S₆Ti₂Zr (#12) by HSE06 → calculated direct band gap 1.25 eV
PbSb2O6 (P-31m) by HSE06 → calculated direct band gap 3.86 eV, ρ_calc 6.84 g/cm3, energy relative to competing phases -108 meV/atom
AuCl₃Rb (#136) by HSE06 → calculated direct band gap 0.79 eV, calculated E_gap with SO coupling 0.76 eV
CoSCl (P63mc) by HSE06 → calculated direct band gap 2.99 eV
tantalum oxide trifluoride (#87) by HSE06 → calculated direct band gap 4.63 eV
Br₆InNa₂Sc (#12) by HSE06 → calculated direct band gap 2.48 eV
Cs₂F₅Pd (#123) by HSE06 → calculated direct band gap 3.01 eV, ρ_calc 4.23 g/cm3
BaCaPb (#62) by HSE06 → calculated direct band gap 0.66 eV
SrSiAs2 (I-42d) by HSE06 → calculated direct band gap 1.58 eV
Li4BaTe3 (R-3m) by HSE06 → calculated direct band gap 3.22 eV
CsGaS₂ (#5) by HSE06 → calculated direct band gap 3.55 eV
KMo₂O₈Y (#89) by r²SCAN → calculated direct band gap 2.91 eV
BiK₂Mg₂Sb (#99) by HSE06 → calculated direct band gap 1.48 eV
FLuO₃Se (#11) by HSE06 → calculated direct band gap 5.52 eV
ordered NaBeAs₀.₅P₀.₅ (#51) by HSEsol → calculated direct band gap 1.98 eV, ρ_calc 2.67 g/cm3, energy relative to competing phases 3 meV/atom
LuO₄Sb (#15) by HSE06 → calculated direct band gap 4.07 eV
O₃TeZr₂ (#129) by HSE06 → calculated direct band gap 1.81 eV
Cs₅F₉Pb₂ (#155) by HSE06 → calculated direct band gap 4.98 eV
HoScO2Cl2 (Pmmn) by HSE06 (remark: 4f levels left out) → calculated direct band gap 4.54 eV
MoO₆Ra₃ (#2) by r²SCAN → calculated direct band gap 2.47 eV
Ba3B2N4 (C2/m) by PBE → calculated direct band gap 2.13 eV
barium thorium oxide (#139) by HSE06 → calculated direct band gap 5.09 eV
BeP₂Rb₄ (#166) by HSE06 → calculated direct band gap 1.75 eV
As₂Pd₆Se₁₁ (#1) by HSE06 → calculated direct band gap 1.68 eV